First-principles data

Task: estimate the r2SCAN result for tetragonal HfTi3Nb2N6 (P4/mmm).
Answer: energy of formation -1.70 eV/atom

Task: estimate the MACE-MPA-0 (machine-learned potential) result for Sr2HfRuO6 (C2/m).
Answer: lowest optical phonon at the zone centre (negative if imaginary) 55.54 cm⁻¹

Q: What does PBEsol give for HfMoSi (Pnma) (+4.5% shear strain between [010] and [001])?
A: The mean distance to the nearest neighbour is 2.536 Å, the shortest distance from Hf to its first shell of neighbours is 2.687 Å and the longest distance from Hf to its first shell of neighbours is 3.118 Å.

Q: What does LDA give for hexagonal AlB2N3 (P6_3mc) (+1% equibiaxial strain in (0001), other strain components zero)?
A: The energy relative to the unstrained cell is 3.115 meV/atom and the mean in-plane stress, positive in tension is 7.112 GPa.

Q: What does r²SCAN+rVV10 give for monoclinic VSnTe4 (P2/m)?
A: The density of states within about 0.2 eV of the Fermi level is 0.624 states/eV per atom, the spin polarisation near the Fermi level is 25.28 % and the largest spin moment on one atom is 1.632 μB.

Q: What does PBEsol give for orthorhombic Pb2SbVO6 (Amm2) (uniaxial strain ∥ [010]: +2%)?
A: The volume is 13.0 Å³/atom.

Task: estimate the SevenNet-0 (machine-learned potential) result for stannite Ag2ZnGeS4.
Answer: lowest optical phonon at the zone centre (negative if imaginary) 50.84 cm⁻¹

Q: What does PBEsol give for W2ZnAl (P4/mmm)?
A: The density of states within about 0.2 eV of the Fermi level is 0.654 states/eV per atom and the mean Fermi velocity is 5.407 10⁵ m/s.

Q: What does r2SCAN give for orthorhombic GaAl2Sb2As (Imm2) (+1.5% (001) biaxial strain)?
A: The energy relative to the unstrained cell is 3.525 meV/atom and the mean in-plane stress, positive in tension is 1.379 GPa.

Task: estimate the r²SCAN+D3(BJ) result for hexagonal ZrS2 (zirconium disulfide) (P6_3mc).
Answer: mean electron mass 0.71 m_e

Q: What does PBEsol give for NbW2Mo2 (Fmmm)?
A: The density of states within about 0.2 eV of the Fermi level is 0.488 states/eV per atom.

Q: What does PBE give for a 2D form of MoSSe?
A: The calculated band gap is 1.50 eV.